First-principles data

| compound | system | method | remark | log10 of the net rate per site in s⁻¹, ignoring competing reactions (150 °C) | log10 of the net rate per site in s⁻¹, ignoring competing reactions (250 °C) | log10 of the net rate per site in s⁻¹, ignoring competing reactions (350 °C) | log10 of the net rate per site in s⁻¹, ignoring competing reactions (450 °C) |
|---|---|---|---|---|---|---|---|
| OH-terminated amorphous HfO2 (6.7 OH nm⁻²) | reaction C6H15Si* + H2O → C6H16OSi + H* at a full inhibitor layer of butyl(dimethylamino)dimethylsilane (bound by SiMe2(nBu)(NMe2) + H* → SiC6H15* + C2H7N; 2.5 per nm²), at a gas pressure of 10 Pa, in a 1.19 nm² simulation cell | transition-state theory on r²SCAN+rVV10 | this method missed its lab check on layers' densities and losses; one patch of a glass that a learned potential made; other bonds change too; the loss may only thin the layer; the saddle may be that of another motion; with estimated vibrations | -4.7 | -2.0 | -0.9 | -0.5 |